Simulation summary

Within SevenNet-0 (machine-learned potential), an ultrathin sheet of BiSbSeTe$_2$ is found to have a mean in-plane stiffness (2D Young's modulus) of 30.55 N/m.

An ultrathin sheet of ZrSnTe$_4$ was studied in PET-OMat-S (machine-learned potential), where its mean in-plane stiffness (2D Young's modulus) equals 27.63 N/m.

A sheet of MgSnS2 was studied in PET-MAD-S 1.6 (machine-learned potential), where its mean in-plane stiffness (2D Young's modulus) equals 36.48 N/m.

Within PBEsol, an ultrathin sheet of Ge$_2$SSe is found to have a mean in-plane stiffness (2D Young's modulus) of 42.01 N/m.

An ultrathin sheet of MoSSe was studied in MACE-MPA-0 (machine-learned potential), where its mean in-plane stiffness (2D Young's modulus) equals 130.9 N/m.

Within PBE, a sheet of W2S3Se is found to have a mean in-plane stiffness (2D Young's modulus) of 136.9 N/m.

An ultrathin sheet of tungsten ditelluride was studied in PBE, where its mean in-plane stiffness (2D Young's modulus) equals 87.00 N/m.

An ultrathin sheet of yttrium oxychloride was studied in PET-MAD-S 1.6+D3(BJ) (machine-learned potential), where its mean in-plane stiffness (2D Young's modulus) equals 121.6 N/m.

Within PBEsol, an ultrathin sheet of indium monoselenide is found to have a mean in-plane stiffness (2D Young's modulus) of 49.85 N/m.

Within r2SCAN, an ultrathin sheet of bismuth telluride is found to have a mean in-plane stiffness (2D Young's modulus) of 27.37 N/m.

Within PET-OMat-S (machine-learned potential), an ultrathin sheet of tantalum disulfide is found to have a mean in-plane stiffness (2D Young's modulus) of 85.72 N/m.

A sheet of P was studied in LDA, where its mean in-plane stiffness (2D Young's modulus) equals 57.52 N/m.

Within PBEsol, a sheet of BaSnO2 is found to have a mean in-plane stiffness (2D Young's modulus) of 31.35 N/m.

Within AM05, an ultrathin sheet of NaSbBr$_4$ is found to have a mean in-plane stiffness (2D Young's modulus) of 13.74 N/m.

An ultrathin sheet of AgGaSSe was studied in PET-MAD-S 1.6 (machine-learned potential), where its mean in-plane stiffness (2D Young's modulus) equals 18.69 N/m.

Within r2SCAN, a sheet of WSSe is found to have a mean in-plane stiffness (2D Young's modulus) of 135.9 N/m.

An ultrathin sheet of CdH$_2$O$_2$ was studied in MACE-MPA-0 (machine-learned potential), where its mean in-plane stiffness (2D Young's modulus) equals 36.92 N/m.

An ultrathin sheet of CdZnI$_4$ was studied in PET-MAD-S 1.6 (machine-learned potential), where its mean in-plane stiffness (2D Young's modulus) equals 25.52 N/m.

A sheet of MoSe2 was studied in PBE, where its mean in-plane stiffness (2D Young's modulus) equals 103.7 N/m.

An ultrathin sheet of lead sulfide was studied in PBEsol, where its mean in-plane stiffness (2D Young's modulus) equals 54.99 N/m.

Within PBE, an ultrathin sheet of HfSn$_3$S$_7$Se is found to have a mean in-plane stiffness (2D Young's modulus) of 59.08 N/m.

Within PBE+D3(BJ), an ultrathin sheet of silicon is found to have a mean in-plane stiffness (2D Young's modulus) of 71.48 N/m.

A sheet of HfSeTe was studied in PBE, where its mean in-plane stiffness (2D Young's modulus) equals 58.25 N/m.

A sheet of ZnSnO2 was studied in PBE+D3, where its mean in-plane stiffness (2D Young's modulus) equals 28.81 N/m.